A neutral In-on-Au antisite (site 3 of 7) in Au12CuIn3 (space group Amm2) (32-atom cell, from the pure elements) was studied in r2SCAN+SOC (remark: doubtful: it includes the strain energy of another functional's geometry), where its formation energy equals -0.32 eV.

Within PBEsol, a neutral O vacancy (V_O) in tetragonal La4Cu2O (space group I4/mmm, no. 139) (35-atom simulation cell, with respect to the elemental phases) is found to have a formation energy of 6.49 eV.